First-principles data

Ti2MoCo in P4/mmm, No. 123
functional: DFT (r2SCAN)
net spin moment: 0.09 μB/atom

Cs3Tl2NpBr9 in P-3m1
functional: r2SCAN+rVV10
net spin moment: 0.00 μB/atom

Na4MnNp3Se8 in R-3m, No. 166
functional: r2SCAN+rVV10
net spin moment: 0.00 μB/atom

Cs2NaNpCl6 in I4/m, No. 87
functional: r2SCAN+rVV10
net spin moment: 0.40 μB/atom

VFe5Pt6 in Cmmm, No. 65
functional: DFT (r2SCAN)
net spin moment: 1.30 μB/atom

TaCo3 in R-3m, No. 166
functional: DFT (r2SCAN)
net spin moment: 0.47 μB/atom

Li4Ba2TlBi3 in P-4m2, No. 115
functional: r2SCAN+rVV10
net spin moment: 0.07 μB/atom

CdCr2PaO8 in I-4m2, No. 119
functional: r2SCAN+U
net spin moment: 0.25 μB/atom

PuGeON in Pmmn
functional: DFT (r2SCAN)
net spin moment: 1.25 μB/atom

GdAt3 in R-3, No. 148
functional: r2SCAN+rVV10
net spin moment: 0.00 μB/atom

Ca3MoN3 in Cmcm, No. 63
functional: DFT (r2SCAN)
net spin moment: 0.00 μB/atom

Ru2TaSn in I4/mmm, No. 139
functional: DFT (r2SCAN)
net spin moment: 0.00 μB/atom

Cd2Mn3O8 in C2/m, No. 12
functional: r2SCAN+U
net spin moment: 0.69 μB/atom

K4Ti4OBr12 in C2/m
functional: r2SCAN+U+rVV10
net spin moment: 0.00 μB/atom

CrMn2C in P2_1/m, No. 11
functional: DFT (r2SCAN)
net spin moment: 0.00 μB/atom

ZrTi2Ga in P4/mmm, No. 123
functional: DFT (r2SCAN)
net spin moment: 0.00 μB/atom